Computed values

| compound | case | functional | remark | Arrhenius activation energy of desorption of the gaseous product (250 °C) [eV] | log10 of the rate constant of desorption of the gaseous product in s⁻¹ (250 °C) |
|---|---|---|---|---|---|
| methylated amorphous SiO2 (a model of SiOCH), with 2.8 Si-CH3 and 1.4 OH per nm² | reaction O-H* + Ru(acac)3 → O-Ru(acac)2* + Hacac (Ru(acac)3 = tris(acetylacetonato)ruthenium) at a full inhibitor layer of (dimethylamino)trimethylsilane (bound by SiMe3(NMe2) + H* → SiC3H9* + C2H7N; 0.7 per nm²), 1.45 nm² cell, gas at 10 Pa | transition-state theory on optB88-vdW//r²SCAN+rVV10 | not checked against measurements; one patch of a glass that a learned potential made; the separated products may be too high; the slab may have a lower form; with estimated vibrations | 0.94 | 8.9 |